- bare TiN(100) surface, reaction Ru(chd)(CO)3 → C9H7O3Ru* + H* (by C-H scission, on the surface's metal atoms; Ru(chd)(CO)3 = tricarbonyl(1,3-cyclohexadiene)ruthenium) at a full inhibitor layer of acetylacetone (enol) (bound by Hacac → C5H7O2* + ½ H2; 3.4 per nm²), less one molecule per cell,, A = 1.78 nm², P = 10 Pa: transition-state theory on optB88-vdW//r2SCAN+rVV10 (remark: not checked against measurements; from a constrained structure, not a true saddle; its electronic state is in doubt; the final products' energy is unknown; with estimated vibrations) log10 of the net rate per site in s⁻¹, ignoring competing reactions (150 °C) -19.9, log10 of the net rate per site in s⁻¹, ignoring competing reactions (250 °C) -16.5, log10 of the net rate per site in s⁻¹, ignoring competing reactions (350 °C) -14.1
- non-crystalline Si₃N₄ with 4.3 surface NH₂ and 4.3 surface NH per square nanometer, reaction WF6 → WF5* + F* at a full inhibitor layer of acetic acid (bound by AcOH + NH2* → C2H3O2* + NH3; 4.3 per nm²), less one molecule per cell,, A = 1.16 nm², P = 10 Pa: transition-state theory on optB88-vdW//r2SCAN+rVV10 (remark: not checked against measurements; its edge-sharing tetrahedra may be unusually reactive; one patch of a glass that a learned potential made; the product can fall back, so it assumes a further step that takes 1 s; the slab has a lower form; with estimated vibrations) log10 of the net rate per site in s⁻¹, ignoring competing reactions (250 °C) -2.8, log10 of the net rate per site in s⁻¹, ignoring competing reactions (400 °C) -4.9, log10 of the net rate per site in s⁻¹, ignoring competing reactions (550 °C) -6.2
- a-HfO₂ (6.7 OH/nm²), reaction C2H5O* + H2 → EtOH + H* at a full inhibitor layer of ethanol (bound by EtOH + OH* → C2H5O* + H2O; 5.9 per nm²), A = 1.19 nm², P = 10 Pa: transition-state theory on optB88-vdW//r2SCAN+rVV10 (remark: r2SCAN+rVV10 missed its lab check on layers' densities and losses; one patch of a glass that a learned potential made; the reference surface relaxed to a lower form) log10 of the net rate per site in s⁻¹, ignoring competing reactions (150 °C) -13.8, log10 of the net rate per site in s⁻¹, ignoring competing reactions (250 °C) -9.8, log10 of the net rate per site in s⁻¹, ignoring competing reactions (350 °C) -7.2, log10 of the net rate per site in s⁻¹, ignoring competing reactions (450 °C) -5.6
- a-Al₂O₃ (7.2 OH/nm²), reaction C11H19O2* + H* → Hthd at a full inhibitor layer of 2,2,6,6-tetramethyl-3,5-heptanedione (enol) (bound by Hthd + OH* → C11H19O2* + H2O; 1.8 per nm²), simulation cell cross-section 1.11 nm²: transition-state theory on r2SCAN+rVV10 (remark: this method missed its lab check on layers' densities and losses; crowded by its periodic images; one patch of a glass that a learned potential made; the slab has a lower form) log10 of the net rate per site in s⁻¹, ignoring competing reactions (150 °C) -13.2, log10 of the net rate per site in s⁻¹, ignoring competing reactions (250 °C) -7.0, log10 of the net rate per site in s⁻¹, ignoring competing reactions (350 °C) -2.9, log10 of the net rate per site in s⁻¹, ignoring competing reactions (450 °C) 0.0
- pristine Ru(0001), reaction RuCpEt(CO)2 → C9H9O2Ru* + H* (by C-H scission; RuCpEt(CO)2 = dicarbonyl(cyclopentadienyl)(ethyl)ruthenium) at a full inhibitor layer of butanethiol (bound by BuSH → C4H9S* + ½ H2; 5.7 per nm²), A = 1.57 nm², P = 10 Pa: transition-state theory on optB88-vdW//r2SCAN+rVV10 (remark: not checked against measurements; from a constrained structure, not a true saddle; the final products' energy is unknown; the inhibitors move aside, over an unknown barrier; with estimated vibrations) log10 of the net rate per site in s⁻¹, ignoring competing reactions (150 °C) -61.6, log10 of the net rate per site in s⁻¹, ignoring competing reactions (250 °C) -50.4, log10 of the net rate per site in s⁻¹, ignoring competing reactions (350 °C) -42.8
- pristine W(110), reaction Mo(NMe2)4 → C8H23MoN4* + H* (by C-H scission; Mo(NMe2)4 = tetrakis(dimethylamido)molybdenum) at a full inhibitor layer of butanethiol (bound by BuSH → C4H9* + S* + ½ H2; 2.7 per nm²), A = 1.48 nm², P = 10 Pa: transition-state theory on optB88-vdW//r2SCAN+rVV10 (remark: not checked against measurements; assumes that the H is carried off; with estimated vibrations) log10 of the net rate per site in s⁻¹, ignoring competing reactions (150 °C) -5.0, log10 of the net rate per site in s⁻¹, ignoring competing reactions (250 °C) -5.2, log10 of the net rate per site in s⁻¹, ignoring competing reactions (350 °C) -5.4
- methyl-terminated amorphous SiO₂ with residual OH (2.8 Si-CH₃ and 1.4 OH per nm²), a model of SiOCH, reaction O-H* + Ru(tmm)(CO)3 → O-Ru(CO)3(tmm·H)* (Ru(tmm)(CO)3 = tricarbonyl(trimethylenemethane)ruthenium) at a full inhibitor layer of 1,3-dimethylimidazol-2-ylidene (bound by IMe + H* → C5H9N2*; 0.7 per nm²), A = 1.45 nm², P = 10 Pa: transition-state theory on ωB97M-V//r2SCAN+rVV10 (remark: not checked against measurements; from a constrained structure, not a true saddle; one patch of a glass that a learned potential made; the product can fall back, so it assumes a further step that takes 1 s; the slab may have a lower form; the true top may be higher; with estimated vibrations) log10 of the net rate per site in s⁻¹, ignoring competing reactions (150 °C) -8.7, log10 of the net rate per site in s⁻¹, ignoring competing reactions (250 °C) -9.1, log10 of the net rate per site in s⁻¹, ignoring competing reactions (350 °C) -9.9
- pristine Mo(110), reaction MoO2Cl2 → MoOCl2* + O* at a full inhibitor layer of 3-hexyne (bound by hexyne → C6H9* + ½ H2; 3.3 per nm²), A = 1.54 nm², P = 10 Pa: transition-state theory on rev-vdW-DF2//r2SCAN+rVV10 (remark: not checked against measurements; from a constrained structure, not a true saddle; other bonds change too; the adsorbed precursor is ionized, so this holds only at about one per cell; the top may be a constrained point on the way into the layer; with estimated vibrations) log10 of the net rate per site in s⁻¹, ignoring competing reactions (250 °C) -6.7, log10 of the net rate per site in s⁻¹, ignoring competing reactions (400 °C) -5.4, log10 of the net rate per site in s⁻¹, ignoring competing reactions (550 °C) -4.5